First-principles data

We ran r2SCAN on an O atom (neighbours Ga at 1.87 Å (which has 4 O), Zn at 2.07 Å (3 O), Zn at 2.09 Å (4 O), Zn at 2.14 Å (5 O); 3.24 Å from the defect) at interstitial H (charge -1; as H on metal; nearest metals Zn at 1.7 Å, In at 1.8 Å, Zn at 2.9 Å, Ga at 3.2 Å and In at 3.4 Å) in a-InGaZnO4 (cooling rate 270 K/ps) (remark: such values missed their lab check; a learned potential made the glass; usually not the lowest form at this charge; includes a lasting rearrangement of the glass) and found that its ¹⁷O quadrupolar coupling constant C_Q is 3.82 MHz and its quadrupole asymmetry parameter η is 0.22.
When I abstraction from SiI2N(C(CH3)(NCH(CH3)2))(CH(CH3)2)* by the Ni-terminated δ-Ni2Si(100) surface (axes b < a < c) to form SiIN(C(CH3)(NCH(CH3)2))(CH(CH3)2)* + I* is calculated with r²SCAN+rVV10//rev-vdW-DF2 (remark: the same calculation in rev-vdW-DF2 missed its lab check), the Ea from the adsorbed reactant is 0.27 eV.
We ran HSE06 + transition-state theory with a kT/h prefactor on O vacancy near the amorphous Al2O3/amorphous In3GaZn2O8 interface (5.2 Å into the amorphous Al2O3 from interface 1, total charge +2, reaction: H in the O vacancy + H on a nearby anion → the vacancy + H2) (remark: one path at one site in one model; an end point may not be fully relaxed; may include a change elsewhere in the stack; not checked against measurements) and found that its log10 of the reverse-reaction rate per second with zero-point vibrational energy correction, 125 °C is -0.8 and its log10 of the reverse-reaction rate per second with zero-point vibrational energy correction, 400 °C is 5.1.
We ran RPBE//rev-vdW-DF2 on the reaction Ru(CH3NC(CH3)NCH2)(Me-amd)* → Ru(Me-amd)* + CH3NC(CH3)NCH2* on Ru(10-11) (Me-amd: N,N'-dimethylacetamidinate) (remark: the barrier may be too low, as DFT didn't follow the whole path) and found that its Ea from the adsorbed reactant is 0.91 eV.
We ran r²SCAN+rVV10//rev-vdW-DF2 on HCOOH on Ir(111) (remark: the same calculation in rev-vdW-DF2 missed its lab check) and found that its adsorption energy ΔE_ads (exothermic negative) is -0.96 eV and its formation energy referenced to gas-phase H2O, CH4 and H2 is 1.29 eV.
When the reaction MoO2Cl* + H2 → MoHO2* + HCl on amorphous WO3 with 4.1 OH per nm² (a model of tungsten's native oxide), carrying the product of O-H* + MoO2Cl2 → O-MoO2Cl* + HCl (10 Pa gas pressure, 1.46 nm² cell) is calculated with transition-state theory on optB88-vdW//r²SCAN+rVV10 (remark: not checked against measurements; a lower path may exist; one patch of a glass that a learned potential made; the precursor's own reaction is doubtful), the log10 of the site-normalised net rate (s⁻¹) at 150 °C, parallel reactions not considered is -13.5, the log10 of the site-normalised net rate (s⁻¹) at 250 °C, parallel reactions not considered is -10.4, the log10 of the site-normalised net rate (s⁻¹) at 350 °C, parallel reactions not considered is -8.3 and the log10 of the site-normalised net rate (s⁻¹) at 450 °C, parallel reactions not considered is -6.8.
When the aqueous conversion of [Fe(C2H6NO)(H2O)4]²⁺ (octahedral, sextet, ligand bound by 1 alcohol O and 1 amine N) to [Fe(C2H7NO)(OH)(H2O)3]²⁺ (octahedral, sextet, ligand bound by 1 alcohol OH and 1 amine N, protonated at coordinated alcohol O) (balanced by liquid water; ligand, in any protonation state: ethanolamine) is calculated with LC-ωPBE-D3(BJ)/SMD//B3LYP-D4 with no outer waters (remark: not checked against measurements), the Gibbs energy change under standard-state conditions at 25 °C is 1.0 kJ/mol.
We ran r²SCAN+rVV10 on the band of the Si-O stretch of O bonded to two Si (mixed with the O-Si stretch of SiH3 bonded to O; umbrella of SiH3 bonded to O; one mode per cell) at the reacting site before the step O-H* + O-SiH3* → (O)2SiH2* + H2 (earlier: SiH3(NiPr2) binds at O-H and loses NiPr2 as HNiPr2) on a-SiO2 surface at a coverage of 4.1 OH/nm² (cell area 1.5 nm²) (remark: such values missed their lab check in r2SCAN+rVV10; one small patch, and a learned potential made the glass) and found that its ν̃_harm is 1076 cm-1 and its harmonic band position after H → D exchange is 1068 cm-1.
When a near-interface N dangling bond with mixed back bonds (two Al, one Ga) for Si3N4 on polar-oriented Al0.25Ga0.75N (0.8 Å into the Al0.25Ga0.75N from interface 2, the N face, (000-1), of Al0.25Ga0.75N against Si3N4, total charge 0, reaction: N• + H2 → N-H + H) is calculated with RPBE (remark: one path at one site in one model; the released atom ends up bonded, not free; the H2 is bound to the site; not checked against measurements), the ΔE(∞), reactants and products each at infinite separation is 0.11 eV.
We ran r²SCAN+rVV10//rev-vdW-DF2 on SiF2I2 adsorbed on Ni/Si-terminated NiSi(111) (remark: the same calculation in rev-vdW-DF2 missed its lab check on binding energies) and found that its harmonic ΔG_ads at 200 °C, 10 Pa is 0.69 eV, its harmonic ΔG_ads at 300 °C, 10 Pa is 0.95 eV and its harmonic ΔG_ads at 400 °C, 10 Pa is 1.21 eV.
When HfO2 in space group Pca2₁ (No. 29) ((101)-oriented film under -2% epitaxial (biaxial) strain, coherent switching by the shift-across (SA) path through Pbcm) is calculated with LDA (remark: not checked against measurements), the polarization switching barrier is 143.7 meV per formula unit and the spontaneous polarization Ps (half the switched charge along c) is 66.0 μC/cm2.
We ran LDA on rescaled PBEsol geometries on the A-B-A-B sequence of close-packed steps on the (0001)-oriented surface of titanium (Ti) (No. 194) (average of the two alternating single-layer steps on the unreconstructed stepped (01-19) surface with 11.3 Å wide terraces) (remark: such dipoles came out smaller than the few measured ones) and found that its step dipole per period along the edge (positive values lower the work function) is 0.361 D.
When tetragonal (P42/nmc) ZrO2 with La on 12.5% of the cation sites and compensating vacancies on 3.12% of the O sites (stress-free, one quasi-random Zr28La4O62 cell) is calculated with r²SCAN+rVV10, the Born effective charge Z* of La (average) is 4.24 e, the Born effective charge Z* of Zr (average) is 5.40 e and the Born effective charge Z* of O (average) is -2.71 e.
We ran ωB97M(2)//PBE0-D3(BJ) on the gas-phase reaction GeMe3Et → GeMe2Et + Me and found that its bond dissociation enthalpy, ΔH_298 is 343.6 kJ/mol.
When gaseous GaMe2(NEtMe)⁺ (doublet, cation of: (ethylmethylamido)dimethylgallium) is calculated with ωB97X-D3(BJ), the central atom–ligand distance d(Ga–C) is 1.933 angstrom, the interatomic distance d(Ga-N) is 2.026 angstrom, the ∠C–Ga–C is 144 deg and the angle C-Ga-N is 108 deg.
We ran harmonic transition-state theory on rev-vdW-DF2 on Ta(CH3)2NCl2_ad + H_ad → Ta(CH3)NCl2_ad + CH4_ad on TaN(10-11) (ε phase, N-terminated) (remark: this method missed its lab check on barriers; a lower path, on which other bonds change too, may exist; a much lower path may exist) and found that its log₁₀(k1/s⁻¹), forward step, per site with θ = 1 for each adsorbed reactant, T = 200 °C is -6.1, its log₁₀(k1/s⁻¹), forward step, per site with θ = 1 for each adsorbed reactant, T = 300 °C is -2.7, its log₁₀(k1/s⁻¹), forward step, per site with θ = 1 for each adsorbed reactant, T = 400 °C is -0.3 and its log₁₀(k_−1/s⁻¹), reverse step, per site with θ = 1 for each reacting adsorbate, T = 300 °C is -5.5.
We ran rev-vdW-DF2 on scission of surface-bound (CH3)2NNH2 into surface-bound N(CH3)2 and NH2 on Mo(110) (remark: this method missed its lab check) and found that its Ea from the adsorbed reactant is 0.34 eV and its TS energy vs. gas-phase reactant is -1.44 eV.
We ran PBEsol at r²SCAN's lattice on a pair made of the nitrogen interstitial and the hydrogen interstitial in 4H-carborundum (4H polytype, charge state 0, point group Cs) and found that its H–C bond length at the defect is 1.114 angstrom and its N–C bond length at the defect is 1.405 angstrom.
When the gas-phase ligand-exchange reaction TiBr4 + Al(CH3)3 → Ti(CH3)Br3 + Al(CH3)2Br is calculated with r²SCAN-D4//ωB97X-D3(BJ) (remark: not checked against measurements), the molar reaction enthalpy ΔrH at T = 298 K is -6.4 kJ/mol.
When aluminium (Al) (No. 225) (relaxed [111] tensile loading at a fixed hydrostatic pressure of 8 GPa, with the pressurized crystal as the stress and strain reference) is calculated with r2SCAN, the true stress σ at a tensile strain of 15% is 16.7 GPa and the true stress σ at a tensile strain of 17.5% is 18.0 GPa.
When an O atom (bonded to 3 In; 3.51 Å from the defect) at an O vacancy holding one H (charge +1; as H on metal; the missing O was bonded to 1 In and 2 Ga; nearest metals Ga at 2.1 Å, Ga at 2.5 Å, In at 3.1 Å, Ga at 3.2 Å and Ga at 3.6 Å) in amorphous In-Ga oxide (In:Ga = 2:1) is calculated with r2SCAN (remark: not checked against measurements; a learned potential made the glass; without the cell's charged background, about 0.2 eV higher per unit of positive charge; with the core hole its sign may differ), the O 1s BE shift (initial state only) vs. mean O BE of the defect-free film is -0.30 eV and the defect-induced initial-state shift in the O 1s binding energy of the same atom is 0.26 eV.
We ran r²SCAN+rVV10 on a surface Ti atom (bonded to 5 N, and to S of the adsorbate; 0.1 Å below the adsorbate-free surface's top heavy atom) beside intact adsorbed thiophene on pristine TiN (100) facet (θ = 0.86 nm⁻²) and found that its shortest Ti–N bond length is 2.08 angstrom, its largest bond length d(Ti–N) is 2.14 angstrom and its r(Ti_surf–S_ads) is 2.57 angstrom.
When arsenic substituting for gallium in alpha-gallia (No. 167) (charge state 0, 1×10²⁰ defects per cm³) is calculated with HSE06 (partly with r²SCAN force constants) + T-matrix and Boltzmann transport (remark: the same calculation in r2SCAN missed its lab check), the mode-averaged phonon-defect scattering rate at 1.5 THz with only the interatomic force constants (IFCs) perturbed is 3.5 ns⁻¹, the mode-averaged phonon-defect scattering rate at 2 THz with only the interatomic force constants (IFCs) perturbed is 24 ns⁻¹, the mode-averaged phonon-defect scattering rate at 3 THz with only the interatomic force constants (IFCs) perturbed is 88 ns⁻¹, the mode-averaged phonon-defect scattering rate at 4 THz with only the interatomic force constants (IFCs) perturbed is 79 ns⁻¹, the mode-averaged phonon-defect scattering rate at 6 THz with only the interatomic force constants (IFCs) perturbed is 41 ns⁻¹ and the mode-averaged phonon-defect scattering rate at 8 THz with only the interatomic force constants (IFCs) perturbed is 67 ns⁻¹.
We ran r²SCAN+rVV10 on RuO4 precursor or reactant on a fluorinated α-Al2O3(0001) surface with 15.3 bridging fluorine atoms per nm² (molecularly adsorbed at 0.73 per nm²) and found that its energy cost of deforming the surface to its adsorbed geometry is 0.00 eV, its molecular deformation energy on adsorption is 0.00 eV, its interaction energy of the deformed adsorbate and surface is -0.32 eV, its nonlocal correlation contribution to the adsorption energy (dispersion) is -0.21 eV, its adsorption-induced change in zero-point energy is 0.02 eV and its highest normal-mode wavenumber of the adsorbate in the harmonic approximation is 987 cm-1.